DFT results

r2SCAN+rVV10 on rev-vdW-DF2 geometries predicts that an ordered monolayer of the alcohol C18H38O (R-OH → RO* + H*, R = octadecyl, H* on a surface anion) on bare α-Al2O3(0001) (5.11 molecules per nm², 1 per cell) (remark: this kind of calculation missed its lab check; such changes were mostly too negative) has a ΔWF upon coating (vacuum-level offset, band bending not included) of 1.05 eV.
scalar-relativistic r2SCAN gives a pair of neutral F and Se atoms in vacuum (lowest electronic state found, positive if the Se end is positive) a μ at 0.45 Å separation of -1.24 D, a μ at 0.5 Å separation of -0.58 D, a μ at 0.6 Å separation of -4.03 D, a μ at 0.7 Å separation of -3.88 D, a μ at 0.8 Å separation of -3.65 D and a μ at 0.9 Å separation of -3.35 D.
binary-encounter-Bethe (BEB) theory on Hartree-Fock orbitals with an ωB97M-V threshold gives gaseous CMe2 (name: dimethylcarbon) (remark: not checked against measurements; a ground state's spin is unsure) a total electron ionization (EI) cross-section maximum of 8.12 Å² and an electron energy at the ionization cross section maximum of 72 eV.
rev-vdW-DF2//r2SCAN+rVV10 predicts that the etch step *RuF4 + *F → RuF5(g) (the Ru is an adatom, and takes F from the terrace) on Ru(0001) with 8.9 F/nm² on the terrace (1.01 nm² cell) (remark: not checked against measurements; its electronic state is in doubt; the open-shell product is less sure) has a desorption energy of the gaseous product from its lowest adsorbed form found of 3.29 eV.